{"formula": "gaseous MoMe", "case": "name: methylmolybdenum", "xc": "ωB97M-V//ωB97X-D3(BJ)", "remark": "not checked against measurements", "vertical ionization energy [eV]": 7.18, "adiabatic ionization energy [eV]": 7.16, "vertical electron affinity [eV]": 0.55, "adiabatic electron affinity [eV]": 0.58, "anion vertical detachment energy [eV]": 0.56}
{"formula": "amorphous Al2O3 with 7.2 OH per nm²", "case": "Al atom (in C6H19AlN3; bonded to 3 N, and to O of the surface) of reacted Al(NMe2)3 (turned into C6H19AlN3 (with H from the slab, on Al and O)), coverage 0.90 per nm²", "xc": "HSE06 ΔSCF on r2SCAN+rVV10 geometries", "remark": "its lab check passed, but had no case like this; one small patch, and a learned potential made the glass; the surface is metastable, as it has a lower form; other products may be lower", "core-level Al 2p3/2 binding-energy shift (relative to the substrate's own line) [eV]": 0.09}
{"formula": "amorphous Si3N4 with 4.3 NH2 and 4.3 NH per nm²", "case": "1-octanethiol adsorbed, 2.33 nm² cell", "xc": "HSE06-D3(BJ)//r2SCAN+rVV10", "remark": "not checked against measurements; one patch of a glass that a learned potential made; the slab has a lower form", "molecular adsorption energy (negative if bound) [eV]": -1.20}
{"formula": "decomposition of chemisorbed or physisorbed C2H2 to surface-bound CHC and H on Si/Ti-terminated Ti5Si3(0001)", "xc": "harmonic transition-state theory on optB88-vdW//rev-vdW-DF2", "remark": "the same calculation in rev-vdW-DF2 missed its lab check on barriers; its magnetic state may differ from rev-vdW-DF2's; the program warned about an electronic state; the barrier may be too low, as DFT didn't follow the whole path", "log10 of the reaction probability per collision from the gas (300 °C)": 0.0}
{"formula": "RuF4 adsorbed on Al-terminated RuAl(100) precovered with 4.7 I per nm²", "case": "1.07 nm² cell", "xc": "rev-vdW-DF2", "net Bader charge on the adsorbate [e]": -2.74, "work function change on adsorption [eV]": 0.37, "highest harmonic wavenumber of the adsorbate [cm-1]": 467}
{"formula": "oxygen vacancy (V_O) close to the interface between amorphous La2O3 and amorphous HfO2", "case": "3.5 Å deep in the a-La2O3 layer measured from interface 2, bonded to 4 La", "xc": "HSE", "remark": "one site in one model; this method missed its lab check", "isotropic La-139 hyperfine coupling of the atom with the most spin (charge state +1) [MHz]": 549.9}
{"formula": "polar orthorhombic (Pca21) Hf0.5Zr0.5O2 with Sc on 6.25% of the cation sites and compensating vacancies on 1.56% of the O sites", "case": "(111) film at +1% biaxial strain, one quasi-random Hf15Zr15Sc2O63 cell, uniform polarization reversal with oxygen crossing the cation planes, through Pbcm", "xc": "r2SCAN+rVV10", "remark": "not checked against measurements", "switching barrier [meV per formula unit]": 156.0, "energy of the reversed state relative to the start, with the dopants left in place [meV per formula unit]": -0.5, "spontaneous polarization (half the charge switched along c) [μC/cm²]": 68.0, "spontaneous polarization (normal to the film) [μC/cm²]": 39.1}
{"formula": "amorphous InGaZnO4", "case": "Zn atom (with a share of the trapped electrons; neighbours O at 1.94, 2.03 and 2.13 Å; nearest metal Zn at 2.48 Å; 6.02 Å from the defect) at interstitial H (charge -1; as a hydroxyl; nearest metals Zn at 2.3 Å, In at 2.4 Å, Zn at 2.4 Å, Zn at 2.5 Å and Zn at 2.8 Å)", "xc": "r2SCAN ΔSCF", "remark": "not checked against measurements; a learned potential made the glass; it may ionize in a larger cell; metals trap two of the electrons, and in HSE06 such forms are almost never as stable as charge +1; includes a lasting rearrangement of the glass; without the cell's charged background, about 0.2 eV higher per unit of positive charge", "core-level Zn 2p binding-energy shift (relative to its element's mean in the defect-free film) [eV]": -0.87}
{"formula": "MnP-type PdGe", "sg": "No. 62", "case": "structure optimized with r2SCAN, axes chosen so that c > a > b", "xc": "GGA-PBEsol", "ballistic conductance per area (across the (001) plane) [×10¹⁵ S/m²]": 0.401, "ballistic conductance per area (across the (100) plane) [×10¹⁵ S/m²]": 0.514, "ballistic conductance per area (across the (010) plane) [×10¹⁵ S/m²]": 0.493, "ballistic conductance per area (across the (110) plane) [×10¹⁵ S/m²]": 0.522, "ballistic conductance per area (across the (101) plane) [×10¹⁵ S/m²]": 0.498, "ballistic conductance per area (across the (011) plane) [×10¹⁵ S/m²]": 0.484}
{"formula": "ligand-exchange pathway from In(CH3)3 + SiH2I2 to In(CH3)2I + SiH2ICH3 in the gas phase", "xc": "PBE0-D3(BJ)//ωB97X-D3(BJ)", "remark": "not checked against measurements", "reaction enthalpy at 298 K [kJ/mol]": -114.5}
{"formula": "nitrogen substituting for oxygen in amorphous indium gallium zinc oxide (In:Ga:Zn = 5:1:3)", "case": "threefold O site in the pristine host with Ga at 1.85 Å and Zn at 1.94 and 1.95 Å, E_F = E_C, ½N2 and ½O2 as references", "xc": "DD-PBE0", "remark": "a learned potential made the glass; not checked against measurements, and a related check on crystals missed; one site in one model", "formation energy (charge +1) [eV]": 5.46, "formation energy (charge -1) [eV]": 3.31}
{"formula": "outward diffusion of O at the Cu(100) surface", "case": "1.7 O atoms/nm², from its most stable site 2.15 to 4.3 Å deep to that up to 2.15 Å deep", "xc": "r2SCAN+rVV10 + harmonic transition-state theory on rescaled rev-vdW-DF2 geometries and vibrations", "log10 of the rate constant in s⁻¹ (200 °C)": 6.0, "log10 of the rate constant in s⁻¹ (300 °C)": 7.2, "log10 of the rate constant in s⁻¹ (400 °C)": 8.1}
{"formula": "gaseous MeCN", "case": "name: acetonitrile", "xc": "ωB97M-V//ωB97X-D3(BJ)", "N 2p share of the orbital emptied by vertical ionization [%]": 50, "C 2p share of the orbital emptied by vertical ionization [%]": 40, "H 1s share of the orbital emptied by vertical ionization [%]": 8, "root-mean-square radius of the orbital emptied by vertical ionization [Å]": 1.4}
{"formula": "CpRu(CO)2Et + H2O thermal ALD of Ru on an Ru(0001) substrate", "case": "doses: 10 Pa for 2 s then 100 Pa for 10 s, with 5 s purges", "xc": "a mean-field microkinetic model on r2SCAN+rVV10//rev-vdW-DF2 (worse than guessing on published processes)", "remark": "this model missed its lab check; the model has no sink for the precursor's carbon, so any that stays limits growth; no growth of Ru, with solid C favoured; that may be false, as this functional puts deposition too far uphill", "net Ru growth per cycle (100 °C) [atoms/nm²]": 0.00, "net Ru growth per cycle (200 °C) [atoms/nm²]": 0.00, "net Ru growth per cycle (300 °C) [atoms/nm²]": 0.00}
{"formula": "R3m InGaZnO4 with 25% of the In atoms replaced by Tl (3.1×10²¹ cm⁻³)", "case": "crystal with Ga and Zn in separate layers, periodic array of neutral dopants, at the undoped r2SCAN lattice, site symmetry 3m", "xc": "r²SCAN", "remark": "not checked against measurements", "mean nearest-neighbor distance of Tl [Å]": 2.259, "shortest nearest-neighbor distance of Tl [Å]": 2.251, "longest nearest-neighbor distance of Tl [Å]": 2.268, "displacement of Tl from the lattice site [Å]": 0.03, "mean nearest-neighbor distance of the replaced atom in the undoped host [Å]": 2.188}
{"formula": "pristine amorphous HfO2 surface", "case": "reaction Hf(HCOO)4* + 4 H* (on O) → Hf vacancy holding 4 H + Hf(HCOO)4(g) at a top Hf atom (originally bonded to 5 O), in-plane supercell area: 1.19 nm2", "xc": "r2SCAN+rVV10", "remark": "not checked against measurements; a state may be metastable; one patch of a glass that a learned potential made", "desorption energy of the etch product [eV]": 3.57}